Simulation summary

A surface Ge atom (bonded to O and 2 Ge, and to F of the adsorbate; 1.7 Å below the adsorbate-free surface's top heavy atom) beside reacted ClF3 (split into ClF (with no bond to the surface) and 2 × F (on Ge)) on Ge(100)-(2×1), with one OH and one H on each dimer, and every OH on the same side of the row (coverage 0.78 per nm²) was studied in r2SCAN ΔSCF on r2SCAN+rVV10 geometries (remark: a 3p hole stands in for the 3d one; other products may be lower), where its Ge 3d5/2 core ionization energy (relative to the vacuum level of the surface with no adsorbate, calibrated using one experimental peak) equals 35.10 eV, its Ge 3d5/2 binding energy shift relative to the substrate peak equals 1.26 eV, its initial-state part of BE(Ge 3d5/2) − BE(substrate Ge 3d5/2) equals 0.68 eV and its ΔBE_final(Ge 3d5/2) vs. substrate peak equals 0.58 eV.